Calculated properties

PBEsol ΔSCF on r2SCAN+rVV10 geometries predicts that a Br atom (bonded to Si) of intact adsorbed SiBr4 on Ru(0001)-p(2×2)-O (θ = 1/4, hcp sites) (coverage 0.99 per nm²) (remark: its lab check passed, but had no case like this; at best metastable, as a reacted form is lower) has a Br 3d5/2 binding energy (referenced to the Fermi level, calibrated to one measured line) of 69.34 eV.
RPBE ΔSCF on r2SCAN+rVV10 geometries predicts that a Br atom (bonded to Ti) of intact adsorbed TiBr4 on Ir(111) with one fcc-bound O atom per four top-layer Ir atoms (2×2 periodicity) (coverage 0.98 per nm²) (remark: its lab check passed, but had no case like this; at best metastable, as a reacted form is lower; a bond of the surface opens) has a Br 3d5/2 binding energy (referenced to the Fermi level, calibrated to one measured line) of 68.48 eV.
RPBE ΔSCF on r2SCAN+rVV10 geometries gives a Br atom (bonded to 3 Co of the surface; one of 2 alike) of reacted Br2 (split into 2 × Br (on Co)) on adsorbate-free Co(0001) (coverage 1.19 per nm²) (remark: other products may be lower) a Br 3d5/2 binding energy (referenced to the Fermi level, calibrated to one measured line) of 69.12 eV.